{"formula": "orthorhombic MgHOF", "sg": "Pnma, No. 62", "case": "N_O, 1 out of 8", "xc": "LAK", "calculated HOMO-LUMO gap [eV]": 1.980}
{"formula": "monoclinic Ga₂BP₃(010) surface", "sg": "Cm, No. 8", "case": "5.4 Å thin film", "xc": "DFT-PBEsol", "calculated bandgap energy [eV]": 0.00}
{"formula": "hexagonal MnNi₅(10-10) surface", "sg": "P-62m, No. 189", "case": "11.1 Å thin film", "xc": "DFT-r2SCAN", "net magnetization [μ_B/atom]": 1.23}
{"formula": "orthorhombic La₂SnSe₅(100) surface", "sg": "Pbam, No. 55", "case": "4.0 Å thin film", "xc": "DFT-PBEsol", "E_vac − E_VBM [eV]": 5.97}
{"formula": "tetragonal Cs₂Rb₂Cd₄Sb₃As", "sg": "I4mm, No. 107", "xc": "DFT-HSE06", "mixing energy relative to CsRbCd₂Sb₂ and CsRbCd₂As₂ in the P4mm structure [meV atom⁻¹]": 7.673}
{"formula": "monoclinic Pb₃TeO₄I₂", "sg": "C2, No. 5", "case": "neutral I_Pb (site 2 of 3), vs. pure elements, 30 atoms/cell", "xc": "r2SCAN+rVV10", "ΔEf [eV]": 3.93}
{"formula": "tetragonal ZrPd₇As₂(100) surface", "sg": "I4/mmm, No. 139", "case": "6.1 Å thin film", "xc": "r2SCAN+D3(BJ)-ATM", "WF [eV]": 4.47}
{"formula": "tetragonal ScPt₂Zn(100) surface", "sg": "I-4m2, No. 119", "case": "7.6 Å thin film", "xc": "HSEsol", "calculated bandgap energy [eV]": 0.00}
{"formula": "monoclinic K₂Se₅", "sg": "C2/m, No. 12", "xc": "GW (G0W0 from r2SCAN)", "calculated minimum direct band gap [eV]": 2.116}
{"formula": "orthorhombic Cu₃VS₂Te₂", "sg": "Cmm2, No. 35", "case": "neutral vanadium antisite on the Te site, supercell of 32 atoms", "xc": "HSEsol", "calculated largest gap near EF [eV]": 0.866, "calculated HOMO-LUMO gap [eV]": 0.866, "net spin magnetization integrated over the cell [μB]": 5, "maximum atom-resolved spin moment [μB]": 3.177}
{"formula": "RbK2Br3", "sg": "P1", "xc": "MS0", "atomic volume [A^3/atom]": 38.6}
{"formula": "MgSiO₃ post-perovskite(110) surface", "case": "10.3 Å thin film", "xc": "SevenNet-0 (machine-learned potential)", "specific surface energy [J m-2]": 1.19}